Computed values

compound  case  method  remark  result
SiMe3(OMe) adsorbed on bare α-MoO3(010)  adsorbed as the whole molecule, 0.77 per square nanometre  r²SCAN+rVV10  at best metastable, as a reacted form is lower in r2SCAN+rVV10  closest nonbonded contact between adsorbate Si and surface O 3.36 Å
SiF4 on W(110) precovered with 0.5 ML O in threefold hollow sites, (2×1) cell  adsorbed as the whole molecule, 0.88 per square nanometre  r²SCAN+rVV10  -  closest nonbonded contact between adsorbate Si and surface O 2.88 Å; maximum change in Si–F bond length upon adsorption 0.007 Å
trisilylamine adsorbed on Si0.5Ge0.5(100), with OH on each dimer's Si and H on its Ge, on alternate sides of the row  coverage 0.82 per nm², intact  r²SCAN+rVV10  one random arrangement of the alloy  closest nonbonded contact between adsorbate Si and surface O 2.87 Å; maximum change in Si–H bond length upon adsorption 0.014 Å
Si2H6 adsorbed on α-cristobalite SiO2(101) with 4.9 × 10¹⁴ single silanols per cm²  adsorbed as the whole molecule, 0.61 per square nanometre  r²SCAN+rVV10  -  closest nonbonded contact between adsorbate Si and surface O 3.40 Å; maximum change in Si–H bond length upon adsorption -0.003 Å; largest Si-Si bond length change, adsorbed minus free molecule 0.002 Å